Calculated properties

At the DFT-r2SCAN level, P_Al at the Σ5 (310)[001] STGB in L1₂ Al3Sc (site of lowest segregation energy, one solute atom per 1.06 nm²) shows a minimum P-Al distance from the solute of 2.38 Å, a minimum P-Sc distance from the solute of 2.62 Å and a volume of the Voronoi polyhedron around the P solute of 16.0 Å^3.